AuCu2 [I4/mmm] | PBEsol+D3(BJ) | N(E) within ~0.4 eV of EF: 0.299 states/eV per atom
Mo4W3Nb4 [#12] | HSE06 hybrid DFT | N(E) within ~0.4 eV of EF: 0.435 states/eV per atom
Zr5S8 [R-3m], neutral Zr vacancy (site 2 of 3), 26-atom cell | HSE06 hybrid DFT | N(E) within ~0.4 eV of EF: 0.189 states/eV per atom
Au4Ta [#12], In-for-Au substitution (site 2 of 2), 1 of 24 replaced | DFT (PBEsol) | N(E) within ~0.4 eV of EF: 0.639 states/eV per atom
YScSe2 [R-3m], Te substituting for Se, 1 in 14 | OFR2 | N(E) within ~0.4 eV of EF: 0.575 states/eV per atom
Al3TiSc12 [#123], neutral Al monovacancy (site 1 of 2), supercell size: 32 atoms | DFT (PBEsol) | N(E) within ~0.4 eV of EF: 1.480 states/eV per atom
HfRh2Al5 [I4/mmm], neutral Al interstitial, 40-atom cell | HSE06 hybrid DFT | N(E) within ~0.4 eV of EF: 0.261 states/eV per atom
NbMo2VO8 [#65] | DFT (PBEsol) (remark: not the ground state) | N(E) within ~0.4 eV of EF: 0.422 states/eV per atom | near-EF spin polarization: 3.99 % | maximum spin magnetic moment on a single atom: 0.804 μB
Ga2Sc6O [#225], neutral Ga-on-Sc antisite defect, supercell size: 36 atoms | HSE06 hybrid DFT | N(E) within ~0.4 eV of EF: 0.755 states/eV per atom
TiAl3-type Pd3Ta, Sc-for-Ta substitution, 11.1% Sc doping | DFT (PBEsol) | N(E) within ~0.4 eV of EF: 0.388 states/eV per atom
WFeMn2O6 [#146], neutral Mn-on-W antisite defect, supercell size: 40 atoms | DFT (PBEsol) | N(E) within ~0.4 eV of EF: 0.449 states/eV per atom | near-EF spin polarization: -73.44 % | total spin moment ms of the cell: 21 μB | maximum spin magnetic moment on a single atom: 3.946 μB
Sn4AgPt3Ba2 [#115], neutral Sn-on-Pt antisite defect (5-fold site), supercell size: 30 atoms | HSE06 hybrid DFT | N(E) within ~0.4 eV of EF: 0.408 states/eV per atom
GaNiZr4 [#124] | r2SCAN-L | N(E) within ~0.4 eV of EF: 1.248 states/eV per atom
Al3Mo4 [#139], Ga-for-Al substitution (next to 8 Al and 6 Mo), 1 of 15 replaced | DFT (PBEsol) | N(E) within ~0.4 eV of EF: 0.542 states/eV per atom
Sr2CaPd4In3 [P-4m2] | DFT (PBEsol) (remark: doubtful: it relaxed to a cell whose proportions differ from the given one's by over 8%) | N(E) within ~0.4 eV of EF: 0.555 states/eV per atom
Ti2WHfO8 [#5] | BEEF-vdW | N(E) within ~0.4 eV of EF: 0.513 states/eV per atom | near-EF spin polarization: 61.52 % | maximum spin magnetic moment on a single atom: 0.732 μB
Au2Nb3 [#139], Sb-for-Au substitution, 1 of 10 replaced | r2SCAN meta-GGA | N(E) within ~0.4 eV of EF: 0.573 states/eV per atom
Sr2MgZn [Fm-3m], Ag substituting for Mg, 1 in 8 | HSE12 | N(E) within ~0.4 eV of EF: 0.648 states/eV per atom
Co2IrTi3 [#123], neutral Ti monovacancy (13-fold site), supercell size: 24 atoms | r2SCAN meta-GGA | N(E) within ~0.4 eV of EF: 0.594 states/eV per atom | near-EF spin polarization: 49.22 % | maximum spin magnetic moment on a single atom: 1.415 μB
ScHf3Al8 [P3m1] | SCAN | N(E) within ~0.4 eV of EF: 0.391 states/eV per atom
InZnSc [#157], Ag-for-Zn substitution (next to 3 In and 6 Sc), 1 of 9 replaced | HSE12 | N(E) within ~0.4 eV of EF: 0.457 states/eV per atom
Hf2TiNi4Si4 [Immm], neutral Si-on-Ni antisite, 33-atom cell | r2SCAN meta-GGA | N(E) within ~0.4 eV of EF: 0.438 states/eV per atom
TiNi4Cu [F-43m], neutral Cu vacancy, 24-atom cell | HSE06 hybrid DFT | N(E) within ~0.4 eV of EF: 0.473 states/eV per atom
Ga7PdY2 [#115], neutral Ga monovacancy (site 5 of 5), supercell size: 30 atoms | DFT (PBEsol) | N(E) within ~0.4 eV of EF: 0.332 states/eV per atom
Ni3IrZr2Si4 [#115], Ta-for-Zr substitution, 1 of 8 replaced | DFT (PBEsol) | N(E) within ~0.4 eV of EF: 0.398 states/eV per atom
Ga6Ti5Hf [#71], neutral Ti monovacancy (site 1 of 3), supercell size: 36 atoms | HSE06 hybrid DFT | N(E) within ~0.4 eV of EF: 0.482 states/eV per atom
TaFe2Sn [Fm-3m], Ga substituting for Sn, 1 in 8 | MS0 (remark: not the ground state) | N(E) within ~0.4 eV of EF: 0.847 states/eV per atom | near-EF spin polarization: -24.13 % | total spin moment ms of the cell: 19.84 μB | maximum spin magnetic moment on a single atom: 1.627 μB
Y2Pt3Cu [P63/mmc], Zr substituting for Y, 1 in 12 | r2SCAN meta-GGA | N(E) within ~0.4 eV of EF: 0.427 states/eV per atom
SnMo3S4Se4 [#156], P-for-S substitution (site 2 of 4), 1 of 12 replaced | rVV10 | N(E) within ~0.4 eV of EF: 0.308 states/eV per atom
Ag3Cu3Sc4 [#38] | HISS | N(E) within ~0.4 eV of EF: 0.436 states/eV per atom | mixing energy relative to Sc2Ag3 and Sc2Cu3 in the I4/mmm structure: 22.34 meV/atom
MAX-phase GaTi2C | r2SCAN+D3(BJ) | N(E) within ~0.4 eV of EF: 0.353 states/eV per atom
CuPd2La2 [#71] | r2SCAN meta-GGA | N(E) within ~0.4 eV of EF: 0.714 states/eV per atom